First-principles data

formula, symmetry, method, n∞, electronic part of the relative permittivity (εel), n at 589 nm, birefringence in the long-wavelength limit, optical birefringence at 589 nm, direct absorption onset at α = 1 μm⁻¹ [eV]
HgWCl4, P-1, r2SCAN+U+rVV10 shifted to the HSE06 gap, 2.22, 4.92, 2.46, 0.321, 0.665, 2.31